Sb(0001) on HfO2(100) (polar orthorhombic hafnia structure) by r2SCAN+rVV10 → separation between the metal and substrate slabs 2.36 Å
Sn(100)/B-type pentoxide-type Nb2O5(110) by r2SCAN+rVV10 → separation between the metal and substrate slabs 2.35 Å
Ag(111)/HfO2(111) (baddeleyite type) by r2SCAN+rVV10 → separation between the metal and substrate slabs 2.21 Å
AgMg(110)/Li-terminated γ-LiAlO2-type LiAlO2(101) by r2SCAN+rVV10 → separation between the metal and substrate slabs 1.94 Å
Au(111)/orthorhombic perovskite-type YAlO3(100) by r2SCAN+rVV10 → separation between the metal and substrate slabs 2.25 Å
Mo(110)/Al2O3(11−20) (corundum type) by r2SCAN+rVV10 → separation between the metal and substrate slabs 1.65 Å
Ta(110)/rhombohedral trifluoride-type AlF3(01−12) by r2SCAN+rVV10 → separation between the metal and substrate slabs 1.62 Å
Cr(110)/TiO2(100) (rutile type) by r2SCAN+rVV10 → separation between the metal and substrate slabs 1.35 Å
In(101)/trigonal boria-type B2O3(01−11) by r2SCAN+rVV10 → separation between the metal and substrate slabs 3.03 Å
Rh(111)/rock salt-type LiF(001) by r2SCAN+rVV10 → separation between the metal and substrate slabs 2.76 Å
Cu(111)/monoclinic tungsten trioxide-type WO3(010) by r2SCAN+rVV10 → separation between the metal and substrate slabs 1.35 Å
Pt(111)/SiO2(001) (α-cristobalite type) by r2SCAN+rVV10 → separation between the metal and substrate slabs 1.66 Å
Pd(111)/orthorhombic perovskite-type LaGaO3(120) by r2SCAN+rVV10 → separation between the metal and substrate slabs 1.85 Å
Cu(111)/ZrO2(111) (baddeleyite type) by r2SCAN+rVV10 → separation between the metal and substrate slabs 1.61 Å
Ni(111)/olivine-type Mg2SiO4(100) by r2SCAN+rVV10 → separation between the metal and substrate slabs 2.19 Å
Sn(100) on Sn-ended CaSnO3(010) (orthorhombic perovskite structure) by r2SCAN+rVV10 → separation between the metal and substrate slabs 2.14 Å
Tl(0001) on Ga2O3(100) (β-gallia structure) by r2SCAN+rVV10 → separation between the metal and substrate slabs 2.94 Å
Sb(0001)/bixbyite-type Sc2O3(110) by r2SCAN+rVV10 → separation between the metal and substrate slabs 2.22 Å
Pt(111) on Al2SiO5(101) (andalusite structure) by r2SCAN+rVV10 → separation between the metal and substrate slabs 1.79 Å
Ag(111)/wurtzite-type BeO(10−10) by r2SCAN+rVV10 → separation between the metal and substrate slabs 2.64 Å
Cu(111)/Sr-terminated orthorhombic perovskite-type SrHfO3(101) by r2SCAN+rVV10 → separation between the metal and substrate slabs 2.43 Å
Rh(111)/lithium niobate-type LiTaO3(10−10) by r2SCAN+rVV10 → separation between the metal and substrate slabs 2.05 Å
Co(0001)/thortveitite-type Sc2Si2O7(111) by r2SCAN+rVV10 → separation between the metal and substrate slabs 1.49 Å
Ag(001)/rutile-type MgF2(110) by r2SCAN+rVV10 → separation between the metal and substrate slabs 2.21 Å